At the level of a mean-field microkinetic model on rev-vdW-DF2 (worse than guessing on published processes), the Ni(PF$_3$)$_4$/Al(CH$_3$CH(CH$_2$)CH$_3$)3 thermal ALD process for Ni$_2$Al$_3$ on the Al-terminated Ni$_2$Al$_3$(10$\bar{1}$1) surface (doses: 10 Pa for 2 s then 100 Pa for 10 s, with 5 s purges) (remark: this model missed its lab check; the cycles deposit an excess of the co-reactant's metal; the co-reactant alone keeps depositing its own metal; not yet steady) shows a net Al growth per cycle (200 °C) of 29000 atoms/nm² and a net Ni growth per cycle (200 °C) of 0.00 atoms/nm².
At the HSE06 on r2SCAN geometries level, an O atom (bonded to 1 In and 2 Ga; 3.36 Å from the defect) at interstitial H (charge -1; as a hydroxyl; nearest metals Ga at 2.3 Å, Ga at 2.8 Å, Ga at 2.8 Å, Ga at 2.8 Å and Ga at 3.2 Å) in amorphous In-Ga mixed oxide with a molar In-to-Ga ratio of 1:5 (remark: such values missed their lab check; a learned potential made the glass; the structure isn't a minimum in HSE06; metals trap two of the electrons, and in HSE06 such forms are almost never as stable as charge +1) shows a quadrupole coupling C_Q of ¹⁷O of 4.79 MHz.
According to rev-vdW-DF2, the reaction Ir(C2H4)2(acac)* → Ir(CH3C(O)CC(CH3)O)(C2H4)2* + H* on Ir(211) precovered with 5.5 H per nm² (1.82 nm² cell, acac: acetylacetonate) has a C-H distance in the transition state (breaking bond) of 1.53 Å, a magnitude of the transition state's imaginary frequency (rigid slab) of 852 cm-1, a net Bader charge on the adsorbate in the transition state of 0.07 e and a zero-point correction to the forward barrier of -0.17 eV.
According to RPBE//r2SCAN+rVV10, the reaction Ru(dmbd)(CO)3 → Ru(dmbd)(CO)2* + CO* (dissociative adsorption; dmbd = 2,3-dimethylbutadiene) on uncovered W(110) surface (1.13 nm² cell) (remark: not checked against measurements) has a reaction energy (from the separated reactants to the product, at the best site found) of -2.81 eV.